Within r2SCAN ΔSCF on r2SCAN+rVV10 geometries, a surface Al atom (bonded to 3 O, and to O of the adsorbate; 0.5 Å above the adsorbate-free surface's top heavy atom) beside intact adsorbed CF3COOH on bare α-Al2O3(0001) (coverage 0.73 per nm²) (remark: its lab check passed, but had no case like this; its calibration, in a metal, may not carry over; at best metastable, as a reacted form is lower; a bond of the surface opens) is found to have an E_B(Al 2p3/2) (adsorbate-free surface E_vac = 0, calibrated to one experimental line) of 78.69 eV.